{"compound": "gaseous Co(SiCl3)(CO)2⁺", "system": "cation of: dicarbonyl(trichlorosilyl)cobalt", "method": "ωB97M-V//ωB97X-D3(BJ)", "ground state multiplicity M": 2}
{"compound": "gaseous La(SH)⁻", "system": "anion of: (sulfanyl)lanthanum", "method": "ωB97M-V//ωB97X-D3(BJ)", "ground state multiplicity M": 2}
{"compound": "gaseous In(AsH3)", "system": "name: (arsine)indium", "method": "ωB97M-V//ωB97X-D3(BJ)", "ground state multiplicity M": 2}
{"compound": "gaseous [MoEt4]2", "method": "ωB97M-V//PBE0-D3(BJ)", "remark": "spin-contaminated; a ground state's spin is unsure", "electronic ground-state spin multiplicity": 1}
{"compound": "gaseous Ru(acnac)3", "system": "acnac: 4-methylamino-3-penten-2-onato", "method": "ωB97M-V//PBE0-D3(BJ)", "electronic ground-state spin multiplicity": 2}
{"compound": "gaseous CoF3⁻", "system": "anion of: cobalt trifluoride", "method": "ωB97M-V//ωB97X-D3(BJ)", "ground state multiplicity M": 4}
{"compound": "gaseous VMe4⁺", "system": "cation of: tetramethylvanadium", "method": "ωB97M-V//ωB97X-D3(BJ)", "ground state multiplicity M": 1}
{"compound": "gaseous CoBr(CO)⁻", "system": "anion of: bromo(carbonyl)cobalt", "method": "ωB97M-V//ωB97X-D3(BJ)", "remark": "spin-contaminated", "ground state multiplicity M": 2}